DFT results

We ran rev-vdW-DF2 on PtZrS4 (P2/m) ((100) in-plane biaxial strain of -3%) and found that its hole conductivity effective mass (directional harmonic mean) is 0.553 m₀, its ΔE vs. the undeformed cell is 17.64 meV per atom and its avg. in-plane stress (+ = tension) is -4.791 GPa.

We ran PBE on Li3AsO4 (Pmn21) and found that its calculated electronic band gap is 4.2 eV.

When Ga4AlAs4Sb (Imm2) (-3.6% uniaxial strain along [001]) is calculated with PBE+D4, the mean atomic volume is 24 Å^3/atom.

We ran WC on delta-WN (P-6m2) and found that its density of states within about 0.2 eV of the Fermi energy is 0.526 states/eV per atom and its Fermi-surface average of v_F is 6.940 10⁵ m/s.

We ran PBEsol on SnHfO4 (R-3m) and found that its mean atomic volume is 11 Å^3/atom.

We ran r2SCAN on NbHf3Si8 (C222) and found that its mean atomic volume is 16 Å^3/atom.

We ran PBE on Fe4YSi2 (Pmn2_1) and found that its max. atomic spin moment m_s is 1.780 Bohr magnetons.

Experiment gives unstrained TiCu (amorphous) a density of 6.25 g/cm³. Experiment gives unstrained TiCu (δ, L1_0, P4/mmm) a = 3.14, c = 2.856 Å. When delta-TiCu (P4/mmm) (+1.2% uniaxial strain along [100]) is calculated with PBEsol, the cell parameter along the c axis is 3.802 Å, the calculated density is 6.772 g/cm³, the avg. NN distance r_NN is 2.642 Å, the shortest Ti–neighbor distance in the first coordination shell is 2.642 Å, the maximum distance from Ti to its first-shell neighbors is 2.720 Å and the average transverse strain is -0.658 %.

We ran PBE on ordered Ni3Ge0.5Si0.5 (P4/mmm) and found that its calculated electronic band gap is 0.0 eV.

When CuRh (Pmma) (-1.2% uniaxial deformation along [010]) is calculated with PBE, the lattice parameter along the a axis is 4.354 Å, the b lattice parameter is 2.653 Å, the cell parameter along the c axis is 4.588 Å, the calculated density is 10.43 g/cm³, the avg. NN distance r_NN is 2.606 Å and the shortest Cu–neighbor distance in the first coordination shell is 2.597 Å.

We ran r2SCAN on Pb2SSe (P4/mmm) and found that its mean atomic volume is 28 Å^3/atom.

When AlInYN3 (P3m1) ((0001) in-plane biaxial strain of -2%) is calculated with r2SCAN, the calculated electronic band gap is 1.9 eV.

We ran SevenNet-0 (machine-learned potential) on In6AlAs7 (I-4m2) (-3% uniaxial strain along [110]) and found that its mean atomic volume is 28 Å^3/atom.

When ZrPbN2 (P3m1) (under 3 GPa pressure) is calculated with PBE+D3(BJ), the lattice parameter along the a axis is 3.488 Å, the cell parameter along the c axis is 6.983 Å, the calculated density is 7.367 g/cm³, the avg. NN distance r_NN is 2.119 Å, the shortest Zr–neighbor distance in the first coordination shell is 2.031 Å and the maximum distance from Zr to its first-shell neighbors is 2.078 Å.

We ran PBE on ordered GaP0.4As0.6 (R3m) ((0001) in-plane biaxial strain of -3%) and found that its hole conductivity effective mass (directional harmonic mean) is 0.121 m₀, its ΔE vs. the undeformed cell is 21.23 meV per atom and its avg. in-plane stress (+ = tension) is -5.324 GPa.

When CsAsO2 (P6_3/mmc) is calculated with PBEsol, the formation energy per atom is -1.0 eV/atom.

We ran MEAM (force field) on CoTi (Pm-3m) ((001) in-plane biaxial strain of -3%) (remark: not the ground state) and found that its ΔE vs. the undeformed cell is 20.75 meV per atom and its avg. in-plane stress (+ = tension) is -8.058 GPa.

As measured, unstrained RuSi (β, B2, Pm-3m) has a density of 8.5 g/cm³. We ran PBEsol on CsCl-type RuSi (Pm-3m) ((001) in-plane biaxial strain of -1%) and found that its calculated density is 8.782 g/cm³, its avg. NN distance r_NN is 2.513 Å, its shortest Si–neighbor distance in the first coordination shell is 2.513 Å, its maximum distance from Si to its first-shell neighbors is 2.513 Å and its strain perpendicular to the (001) plane is 0.618 %.

We ran PET-OMat-S (machine-learned potential) on V2Pr2O7 (Fd-3m) and found that its mean atomic volume is 13 Å^3/atom.

When Hf2WSiO8 (R3m) is calculated with PBEsol, the mean atomic volume is 25 Å^3/atom.

When Sc3InN4 (Pm-3m) is calculated with r2SCAN, the calculated electronic band gap is 0.8 eV.

We ran PW91 on a sheet of WSeTe and found that its ionization energy is 4.9 eV.

We ran AM05 on AgRh3B4 (Pmm2) and found that its density of states within about 0.2 eV of the Fermi energy is 0.609 states/eV per atom.

We ran PBEsol on Al3YLa2O9 (Cmmm) ((001) in-plane biaxial strain of +1.6%) and found that its mean atomic volume is 11 Å^3/atom.